Computed values

At the DFT-r2SCAN level, rhombohedral Mg5SiAs2 in R-3m, No. 166 shows a formation energy per atom of -0.54 eV per atom.
At the DFT-r2SCAN level, hexagonal Cd3Cu in P6_3/mmc, No. 194 shows a formation energy per atom of 0.05 eV per atom.
At the DFT-r2SCAN level, cubic calcium scandate (CaSc2O4) in Fd-3m, No. 227 shows a formation energy per atom of -3.67 eV per atom.
At the r2SCAN+rVV10 level, alpha-PtO2 in P-3m1 shows a formation energy per atom of -0.60 eV per atom. Measurements on PtO2 (phase not stated) find a formation enthalpy of -133.98 kJ/mol (298 K).